Zr2V2GeSi (P4mm) by DFT-PBE -> formation energy per atom -0.72 eV/atom
trigonal Ca1 Ga2 H2 (P-3m1, No. 164) by DFT-r2SCAN -> density of states N(E) averaged over approximately EF ± 0.2 eV 0.043 states/eV per atom
monoclinic F2 O2 Tl1 V1 (P21, No. 4) by PBE+U -> unit-cell edge length a 7.162 Å, b lattice parameter 3.646 Å, c 8.136 Å, interaxial angle β in the conventional cell 105.8 deg
BaSrTi2O6 (P4mm), -1% biaxial strain in the (110) plane by DFT-PBE -> theoretical energy gap 1.84 eV [experimental value: Ba0.5Sr0.5TiO3 (alloy, Pm-3m): optical gap = 3.2 eV (film, spin-coated at 8000 rpm on Si(100), annealed 850 C, reflectance Tauc plot)]